We ran HSE06 on TiV2 (I4/mmm) and found that its second-order elastic constant C13 is 113.5 GPa, its second-order elastic constant C33 is 277.2 GPa, its second-order elastic constant C44 is 25.83 GPa, its ν_VRH is 0.362, its longitudinal wave velocity of the polycrystalline aggregate is 6.313 km/s and its speed of sound (shear waves, polycrystal) is 2.931 km/s.
We ran HSE06 on ordered In0.25Al0.75As0.5Sb0.5 (R3m) and found that its second-order elastic constant C13 is 31.37 GPa, its second-order elastic constant C33 is 120.7 GPa, its second-order elastic constant C44 is 29.90 GPa, its ν_VRH is 0.262, its hardness (Vickers, empirical estimate) is 5.138 GPa and its longitudinal wave velocity of the polycrystalline aggregate is 4.867 km/s.
When NaZnP (P63/mmc) is calculated with PBEsol, the second-order elastic constant C13 is 13.02 GPa, the second-order elastic constant C33 is 40.18 GPa, the second-order elastic constant C44 is 17.14 GPa, the ν_VRH is 0.226, the longitudinal wave velocity of the polycrystalline aggregate is 5.029 km/s and the speed of sound (shear waves, polycrystal) is 2.993 km/s.
When Cu2RhBa (R-3m) is calculated with PBEsol, the second-order elastic constant C13 is 19.22 GPa, the second-order elastic constant C33 is 108.9 GPa, the second-order elastic constant C44 is 8.83 GPa, the polarization-averaged intraband plasma energy is 4.016 eV, the Drude plasma frequency for light polarized in the basal plane is 4.586 eV and the ωp ∥ c is 2.516 eV.
We ran r2SCAN on EuCuCoP2 (I-4m2) and found that its second-order elastic constant C13 is 56.94 GPa, its second-order elastic constant C33 is 63.13 GPa, its second-order elastic constant C44 is 84.95 GPa, its largest local magnetic moment (spin contribution) is 6.726 Bohr magnetons, its ν_VRH is 0.223 and its longitudinal wave velocity of the polycrystalline aggregate is 4.439 km/s.
When Cu5W (R32) is calculated with PBEsol, the second-order elastic constant C13 is 131.1 GPa, the second-order elastic constant C33 is 300.2 GPa, the second-order elastic constant C44 is 33.98 GPa, the largest local magnetic moment (spin contribution) is 0.316 Bohr magnetons, the ν_VRH is 0.391 and the longitudinal wave velocity of the polycrystalline aggregate is 4.720 km/s.
When SrTlSCl (R3m) is calculated with PBEsol, the second-order elastic constant C13 is 13.49 GPa, the second-order elastic constant C33 is 23.70 GPa, the second-order elastic constant C44 is 8.83 GPa, the ν_VRH is 0.283, the longitudinal wave velocity of the polycrystalline aggregate is 2.676 km/s and the speed of sound (shear waves, polycrystal) is 1.472 km/s.
When LaPtP (P-6m2) is calculated with PBEsol, the second-order elastic constant C13 is 77.55 GPa, the second-order elastic constant C33 is 153.4 GPa, the second-order elastic constant C44 is 50.57 GPa, the polarization-averaged intraband plasma energy is 2.766 eV, the Drude plasma frequency for light polarized in the basal plane is 2.909 eV and the ωp ∥ c is 2.454 eV.